First-principles data

DFT-PBEsol run on Al1 Cu2 Sr2 (#166), biaxially strained by +1.2% in the (0001) plane finished: density of states within about 0.2 eV of the Fermi level = 0.676 states/eV per atom, energy relative to the unstrained cell = 3.123 meV/atom, mean in-plane stress, positive in tension = 1.359 GPa
optB86b-vdW run on Br3 Hg1 K1 (#221) finished: density of states within about 0.2 eV of the Fermi level = 0.178 states/eV per atom
DFT-r2SCAN run on NiCuCl6 (R-3) finished: density of states within about 0.2 eV of the Fermi level = 0.950 states/eV per atom
mBEEF run on Ag1 Al2 Cu3 Ir2 (#160), biaxially strained by +2% in the (0001) plane, cell otherwise fixed finished: density of states within about 0.2 eV of the Fermi level = 0.424 states/eV per atom
DFT-r2SCAN run on ThSi2-type YSi₂, biaxially strained by +1.2% in the (001) plane finished: density of states within about 0.2 eV of the Fermi level = 0.433 states/eV per atom, energy relative to the unstrained cell = 1.450 meV/atom, mean in-plane stress, positive in tension = 0.740 GPa
MGGAC run on S2 Sc3 (#166) finished: density of states within about 0.2 eV of the Fermi level = 0.742 states/eV per atom
AM05 run on InTe (Fm-3m), -2.4% uniaxial strain along [111] finished: density of states within about 0.2 eV of the Fermi level = 0.468 states/eV per atom, mean Fermi velocity = 9.851 10⁵ m/s, energy relative to the unstrained cell = 2.085 meV/atom, uniaxial stress, positive in tension = -0.961 GPa
MS1 run on WPd8 (I4/mmm), +3.6% shear strain between [100] and [001] finished: density of states within about 0.2 eV of the Fermi level = 0.789 states/eV per atom
rev-vdW-DF2 run on Br3 N3 W2 (#6) finished: density of states within about 0.2 eV of the Fermi level = 0.365 states/eV per atom
SOGGA11 run on Co1 Cr2 Rh4 V1 (#139), P = 3 GPa finished: density of states within about 0.2 eV of the Fermi level = 1.178 states/eV per atom, spin polarisation near the Fermi level = 28.62 %, largest spin moment on one atom = 0.934 μB
DFT-HSE06 run on La1 Pt1 (#194) finished: density of states within about 0.2 eV of the Fermi level = 0.471 states/eV per atom, mean Fermi velocity = 6.251 10⁵ m/s
DFT-PBEsol run on Cu1 Ga4 Ni5 (#123), biaxially strained by -0.8% in the (001) plane finished: density of states within about 0.2 eV of the Fermi level = 0.473 states/eV per atom, mean in-plane stress, positive in tension = -0.502 GPa
OFR2 run on V3RhPt4 (Amm2) finished: density of states within about 0.2 eV of the Fermi level = 1.032 states/eV per atom
GAM run on F6 Tc1 (#148) (remark: doubtful: a missing or small moment may come from starting with too little spin, or none) finished: density of states within about 0.2 eV of the Fermi level = 1.751 states/eV per atom
WC run on Rh3 Ti2 Zn3 (#166) finished: density of states within about 0.2 eV of the Fermi level = 1.018 states/eV per atom
DFT (LDA) run on Cu1 Ni1 O6 (#148) finished: density of states within about 0.2 eV of the Fermi level = 0.840 states/eV per atom
DFT (LDA) run on Ti2Ta5 (R-3m) finished: density of states within about 0.2 eV of the Fermi level = 1.685 states/eV per atom
DFT-PBEsol run on B2 Co1 Cr2 (#71) finished: density of states within about 0.2 eV of the Fermi level = 0.698 states/eV per atom
DFT-PBEsol run on Au7 Ni2 (#162), -1.5% [11̄00] uniaxial strain finished: density of states within about 0.2 eV of the Fermi level = 0.611 states/eV per atom, energy relative to the unstrained cell = 1.215 meV/atom, uniaxial stress, positive in tension = -1.680 GPa
DFT-r2SCAN run on Co1 Pt6 Sn1 (#123), biaxially strained by +2% in the (001) plane, cell otherwise fixed finished: density of states within about 0.2 eV of the Fermi level = 0.717 states/eV per atom, spin polarisation near the Fermi level = -10.57 %, largest spin moment on one atom = 2.456 μB, energy relative to the unstrained cell = 18.19 meV/atom, mean in-plane stress, positive in tension = 8.878 GPa
OFR2 run on C3 Cr2 Mo2 (#12), -0.75% [010] uniaxial strain finished: density of states within about 0.2 eV of the Fermi level = 0.679 states/eV per atom
mBEEF run on B2 Ge1 Hf4 Zn1 (#187), using the Hf₄C₂GeZn cell parameters finished: density of states within about 0.2 eV of the Fermi level = 0.519 states/eV per atom
DFT-HSE06 run on Mg1 P2 Sn2 (#166) finished: density of states within about 0.2 eV of the Fermi level = 0.253 states/eV per atom
WC run on Rh1 V7 (#139), biaxially strained by -3% in the (001) plane (remark: doubtful: the average over energy may be far from the value at the Fermi level itself, and can even change the other way) finished: density of states within about 0.2 eV of the Fermi level = 0.853 states/eV per atom